DFT results

According to DFT-PBEsol, a (100)-oriented ZrPd2Cu surface [Pmmn, orthorhombic] (6.8 Å film) has a WF of 4.31 eV.
At the vdW-DF level, Au7Cd3 [C2/m, monoclinic] shows a theoretical band gap of 0.00 eV.